formula	symmetry	theory	result
BiCuTe2	Pnma, no. 62	r²SCAN	shear modulus G 18 GPa; Young's modulus (Y) 46 GPa
KSrVO4	P212121, no. 19	r2SCAN+rVV10	κ_ph,a (300 K, r2SCAN BTE) 1.92 W/mK; lattice thermal cond. κ_latt ∥ b (T = 300 K, r2SCAN, Boltzmann eq.) 1.60 W/mK; c-axis phonon thermal conductivity κ_ph at T = 300 K (Boltzmann transport equation, r²SCAN meta-GGA) 1.61 W/mK; phonon MFP at 50% of cumulative κ_L at 300 K from the Boltzmann transport equation with r2SCAN 10.6 nm; κ_L (avg., isotopically pure, 300 K, r2SCAN-BTE) 1.72 W/mK; r2SCAN BTE 4ph share of heat-carrying phonon scattering at T = 300 K 16.2 %